{"formula": "VF3 (vanadium trifluoride)", "sg": "#221", "case": "neutral H in an interstitial position, fluorine-rich, 32 atoms/cell", "xc": "PBEsol", "energy of formation [eV]": 2.4}